Computed values

| crystal | system | method | remark | log10(k/s⁻¹) for barrier crossing from the adsorbed state at 25 °C | log10(k/s⁻¹) for barrier crossing from the adsorbed state at 250 °C | log10(k/s⁻¹) for barrier crossing from the adsorbed state at 600 °C |
|---|---|---|---|---|---|---|
| α-cristobalite SiO2(101) with 4.9 single silanols per nm² | etch step (*CH2)SiF(CH3)2 + HF(g) + H2O(g) → *CH3 + H2O(g) + SiF2(CH3)2(g) (HF breaking the last Si-C back bond, with H2O as the proton's relay), 1.63 nm² cell | transition-state theory on rev-vdW-DF2//r2SCAN+rVV10 | r2SCAN+rVV10 missed its lab check on barriers | -18.9 | -5.6 | 1.5 |
| germanium (100)-(2×1) surface whose dimers each carry one OH and one H, with OH always on the same side of the row | etch step (*Ge)2(*GeH)Ge(OH) + HCl(g) → (*Ge)2GeCl(OH) + *GeH2 (HCl breaking the Ge-Ge dimer bond), at the Ge coordinated before reaction to one O (1.80 Å) and three Ge (2.44, 2.45, 2.51 Å), the 2.51 Å bond breaking, 1.28 nm² cell | transition-state theory on rev-vdW-DF2//r2SCAN+rVV10 | r2SCAN+rVV10 missed its lab check on barriers; a higher saddle may lie on the way; a lower path may exist; a proton is already shared or passed in the adsorbed state | -11.0 | -0.5 | 5.2 |